When the reaction O-H* + O-Si(OEt)3* → (O)2Si(OEt)2* + EtOH (later ligand exchange; following O-H* + Si(OEt)4 → O-Si(OEt)3* + EtOH; the grafted Si is bonded to one O of the surface) on hydroxylated α-Al2O3(0001), with 15.3 bridging OH per nm² (1.37 nm² cell) is calculated with ωB97M-V//r2SCAN+rVV10 (remark: r2SCAN+rVV10 missed its lab check on barriers), the E_act is 1.31 eV and the reverse activation energy from the adsorbed products is 0.93 eV. When the etch step H2O2(g) → H2O (near the surface, with no covalent bond to it) + O (on its neighbour Si and the site's own Si), with the surface's Si-Si (the named bond) parted (the first reaction of H2O2 near the Si-Si back bond of (*Si)3SiH) on Si(111), with one H on each top Si atom (1.15 nm² cell) is calculated with r2SCAN+rVV10 (remark: this method missed its lab check on barriers; a structure isn't fully relaxed; another bond may react more easily), the Ea from the adsorbed state is 0.98 eV, the ETS relative to the separated reactants is 0.77 eV, the transition-state energy relative to the final state, ETS − EFS is 5.34 eV and the overall barrier (largest rise from any state to a later one) is 0.98 eV. We ran RPBE//r2SCAN+rVV10 on the etch step (*Si)2GeCl2 + Cl(g) → (*Si)GeCl3 + *Si• (Cl• breaking the Ge-Si back bond, from the Ge side; once the site has reacted with 1 Cl2) on Si0.5Ge0.5(100)-(2×1), with one Cl on each dimer atom (at a site where one Ge atom starts bonded to Cl at 2.14, Cl at 2.24, Si at 2.37, Si at 2.46 Å, 1.22 nm² cell) (remark: r2SCAN+rVV10 missed its lab check on barriers; includes the strain of a crowded layer; its electronic state is in doubt; one random arrangement of the alloy; semilocal DFT tends to lower or remove radicals' barriers; the etchant has already bound at the start; the path was followed in a higher electronic state; the saddle may be that of another motion) and found that its ΔE‡ relative to the initial state is 0.05 eV. When the etch step (*O)Si(CH3)3 + HCl(g) → *OH + SiCl(CH3)3(g) (HCl breaking the last Si-O back bond) on α-cristobalite SiO2(101) surface with 4.9 single silanols/nm² (lateral cell size: 1.63 nm²) is calculated with r2SCAN+rVV10 (remark: this method missed its lab check on barriers), the Ea (from the adsorbed state) is 1.18 eV, the ETS (relative to separated reactants) is 0.90 eV, the reverse activation energy relative to the adsorbed products is 1.17 eV and the effective activation energy Ea,eff (largest rise from any state to any subsequent state, desorption included) is 1.18 eV. We ran rev-vdW-DF2//r2SCAN+rVV10 on the reaction CF3C2H4SH → C3H4F3S* + H* (by S-H scission, on the surface's metal atoms) on clean TiN(100) (1.16 nm² periodic slab model) (remark: r2SCAN+rVV10 missed its lab check on barriers; a structure isn't fully relaxed) and found that its activation barrier relative to the adsorbed state is 0.58 eV and its apparent activation energy relative to the separated reactants is -0.23 eV. We ran rev-vdW-DF2//r2SCAN+rVV10 on the reaction Al (adatom) + Si (top layer) → Al (top layer) + Si (adatom) (an adatom's exchange into the top layer) on clean Si(001)-2x1 with its in-plane lattice constant changed by +1.5% (2.44 nm² simulation cell) (remark: not checked against measurements; a bare dimer is flat rather than buckled in some state; a higher saddle may lie on the way; its electronic state is in doubt; on this stretched face a flat dimer may be lower) and found that its E_act is 1.13 eV and its reverse barrier height Eb,rev is 0.67 eV. We ran r2SCAN+rVV10 on the ligand transfer F* + BCl3 → Cl* + BFCl2, which hands Cl to a top Hf atom (originally bonded to 5 F and 3 O) on fluorinated monoclinic HfO2(-111) surface at a F coverage of 18.3 nm⁻² (in-plane supercell area: 1.31 nm2) (remark: this method missed its lab check on barriers; a lower path may exist; a surface atom is also pulled from its site; the starting site has a lower form; the surface is metastable, as it has a lower form) and found that its Ea from the adsorbed state is 0.92 eV, its ETS relative to the separated reactants is 0.47 eV and its reverse activation energy from the adsorbed products is 0.57 eV. We ran rev-vdW-DF2 on r2SCAN+rVV10 geometries on the reaction Al-O + NH3 → Al-NH2 + H-O of one molecule with one Al-O bond in Zr2Al2O7 (amorphous) (attack at Al with 5 O nearest neighbors, breaking a typical 1.78 Å bond to O, which has 2 Al and 1 Zr neighbors and bond angles of 95° and 136° with that bond) (remark: barely checked against measurements; a learned potential made the glass; other bonds change too; probably about 0.2 eV too low, to judge by coupled cluster on molecules; the search is unsure in glasses with a metal; the attacked bond doesn't fully break) and found that its ETS − E(lowest state of the molecule beside the bond) is 0.99 eV. We ran ωB97M-V//r2SCAN+rVV10 on the reaction [C4H9O3P]H* + HfCl4 → [C4H9O3P]HfCl3* + HCl at a full inhibitor layer of butylphosphonic acid (bound by BuPO3H2 + OH* → PC4H10O3* + H2O; 3.4 per nm²) on OH-terminated a-MoO3 (4.1 OH/nm²) as a model for molybdenum native oxide (1.46 nm² periodic slab model) (remark: not checked against measurements; a structure isn't fully relaxed; from a constrained structure, not a true saddle; one patch of a glass that a learned potential made) and found that its activation barrier relative to the adsorbed state is 0.52 eV. When the reaction N-H* + Ru(EtCp)2 → N-Ru(EtCp)* + EtCpH (Ru(EtCp)2 = bis(ethylcyclopentadienyl)ruthenium) on NH2/NH3-terminated AlN(0001), with NH2 on 3/4 and NH3 on 1/4 of the topmost Al atoms (1.00 nm² periodic slab model) is calculated with HSE06-D3(BJ)//r2SCAN+rVV10 (remark: r2SCAN+rVV10 missed its lab check on barriers; a lower path may exist; crowded by its periodic images; the polar slab has an unscreened field), the activation barrier relative to the adsorbed state is 3.73 eV. When the reaction C2H4(g) → C2H4* (addition to dangling bonds; one C atom bonds to each site) at an atom of a step's edge and a top atom bonded to it (bare C and bare Si) on H-covered 4H-SiC(0001) with bilayer steps, apart from the reacting sites (2.62 nm² simulation cell) is calculated with r2SCAN+rVV10 (remark: this method missed its lab check on barriers; no saddle was found), the ΔE‡ (from the start of the path) is 0.00 eV. We ran HSE06-D3(BJ)//r2SCAN+rVV10 on the ligand transfer F* + AlCl(CH3)2 → CH3* + AlFCl(CH3), which hands CH3 to a top Zr atom (originally bonded to 6 F) on (100) face of β-ZrF4 (in-plane supercell area: 1.54 nm2) (remark: r2SCAN+rVV10 missed its lab check on barriers; a higher saddle may lie on the way; the barrier may be largely the molecule's release from another site) and found that its Ea from the adsorbed state is 0.93 eV, its ETS relative to the separated reactants is -0.81 eV, its reverse activation energy from the adsorbed products is 0.61 eV and its Ea,overall (largest rise from any state to a later one, incl. desorption) is 2.13 eV.